{"compound": "rhombohedral In1 O4 Sc1 Zn1", "space_group": "No. 160", "system": "+2% biaxial strain in the (0001) plane, other dimensions held", "method": "r²SCAN", "average distance from each atom to its closest neighbor [Å]": 2.061, "minimum first-shell coordination distance d_min of Zn [Å]": 1.989, "distance from Zn to its farthest first-shell neighbor [Å]": 2.075}
{"compound": "HgZn3Se3Te", "space_group": "R3m", "method": "PET-OMAD-S (machine-learned potential)", "frequency of the lowest Γ-point optical mode (negative values denote imaginary frequencies) [1/cm]": 23.94}
{"compound": "CoPtPd2Si5", "space_group": "P3m1", "system": "+3% uniaxial strain along [0001]", "method": "r²SCAN", "a [Å]": 3.696, "lattice parameter c [Å]": 11.68, "theoretical density [g cm⁻³]": 7.297, "average distance from each atom to its closest neighbor [Å]": 2.349, "minimum first-shell coordination distance d_min of Co [Å]": 2.169, "distance from Co to its farthest first-shell neighbor [Å]": 2.666}
{"compound": "orthorhombic Co4 Nb2 Ni1 W1", "space_group": "No. 47", "method": "PET-OMat-S (machine-learned potential)", "formation energy from the elements [eV/atom]": -0.05}